With HSE06 ΔSCF on r2SCAN+rVV10 geometries, we obtain for an O atom (in C2H8NOSi; bonded to H and Si; accepting an H bond from O, donating an H bond to O) of the adsorbed product of the step O-SiH(NMe2)2* + H2O → O-SiH(NMe2)(OH)* + HNMe2 (earlier: SiH(NMe2)3 binds at O-H and loses NMe2 as HNMe2) on amorphous SiO₂ surface at a coverage of 4.1 OH per nm² (θ = 0.69 nm⁻²) (remark: its lab check passed, but had no case like this; one small patch, and a learned potential made the glass; the surface is metastable, as it has a lower form; the product may have lower forms) an O 1s core-electron binding energy (CEBE) from the adsorbate-free substrate's vacuum level on a scale anchored to one measured line of 538.04 eV and a ΔBE(O 1s) vs. the substrate peak of -0.13 eV. Calculations on Al(CH₃)-covered W(110) (in-plane cell area 1.14 nm²) with optB88-vdW//rev-vdW-DF2 (remark: not checked against measurements) yield a ΔEf per adsorbate at 0.9 nm^-2 vs. Al(s), CH₄(g), H₂(g), mean of -0.87 eV, a ΔEf per adsorbate at 5.3 nm^-2 vs. Al(s), CH₄(g), H₂(g), mean of -1.07 eV, a ΔEf per adsorbate at 7.0 nm^-2 vs. Al(s), CH₄(g), H₂(g), mean of -1.08 eV, a ΔEf per adsorbate at 8.8 nm^-2 vs. Al(s), CH₄(g), H₂(g), mean of -1.02 eV and a ΔEf per adsorbate at 10.5 nm^-2 vs. Al(s), CH₄(g), H₂(g), mean of -0.79 eV. Calculations on wurtzite AlN doped with 33.3% Y on the cation sites (zero pressure, one Al₃₂Y₁₆N₄₈ SQS, single-domain state) with r²SCAN (remark: the same calculation in r2SCAN+rVV10 missed its lab check) yield a d33 of 16.6 pm/V, a d31 of -7.2 pm/V, a d15 of -5.4 pm/V and an effective piezoelectric coefficient d33,f of a clamped film along c of 9.01 pm/V. With ωB97M-V//ωB97X-D3(BJ), we obtain for gaseous HfCl(OEt) (name: chloro(ethoxo)hafnium) (remark: the spin-orbit correction may lower a closed shell slightly too much) a ground-state multiplicity of 1. With r2SCAN+rVV10, we obtain for a freestanding HfO₂ membrane with (111) faces and 8 cation layers, derived from the polar oIII polymorph (Pca2_1) (polar direction c, at the film's own equilibrium in-plane lattice, areas of the bulk-truncated cell, no surface passivation) (remark: not checked against measurements; the k-mesh can miss a band edge) an ionization potential of the positively poled surface of 3.48 eV, an ionization energy of the negative polar surface of 7.31 eV, an electron affinity χ of the positively poled surface of 2.16 eV, an electron affinity E_vac − EC on the side with negative bound polarization charge of 5.98 eV and a calculated band-gap energy (counting any surface states) of 1.32 eV. With PBEsol ΔSCF on r2SCAN+rVV10 geometries, we obtain for a C atom (in C2H6N; bonded to 3 H and N; one of 2 alike) of reacted ZrCp(NMe2)3 (split into C9H17N2Zr (on Ir) and C2H6N (on Ir)) on bare Ir(111) (coverage 0.98 per nm²) (remark: its lab check passed, but had no case like this; other products may be lower) a C 1s core-level binding energy relative to EF (calibrated against one experimental peak) of 285.04 eV. Calculations on the O atom (of those within 4 Å) whose 1s level changes most at an O vacancy (charge 0) in In-Zn-O in the amorphous phase (In:Zn at. ratio 5:1) with LAK ΔSCF on r2SCAN geometries (remark: not checked against measurements; a learned potential made the glass; most sites may ionize in a larger cell; some sites aren't minima in HSE06; some sites include a lasting rearrangement of the glass) yield an O 1s BE shift vs. the defect-free film's O mean (average of 6 sites) of -0.14 eV, an O 1s core-level binding energy shift relative to the O average in the defect-free film (minimum over 6 sites) of -0.96 eV, a highest O 1s core-level shift among 6 sites, relative to the mean O 1s binding energy of the defect-free film of 0.48 eV and a 1-sigma scatter of the oxygen 1s core-electron binding energy shift (ΔCEBE) across 6 sites of 0.50 eV. With r²SCAN, we obtain for a Si dangling bond (backed by three N) with added OH near the interface of Si3N4 on the polar faces of GaN (a-Si₃N₄/GaN(000-1) N-face, interface 2, 1.0 Å into the a-Si₃N₄) (remark: one site in one model; the site was built around H, so may be tight; a lower structure may be missing; not checked against measurements) a passivation reaction energy (negative if exothermic) exchanging atoms with O2 molecules and H2 molecules (Fermi level at mid-gap of GaN) of -4.02 eV and a passivation reaction energy (negative if exothermic) from H2O, releasing 1/2 H2 (Fermi level at mid-gap of GaN) of -1.54 eV.